First-principles data

According to SevenNet-0 (machine-learned potential), rhombohedral C4 N1 Ti4 W1 in R-3m (remark: without LO-TO splitting) has a highest zone-center phonon frequency of 661 cm⁻¹.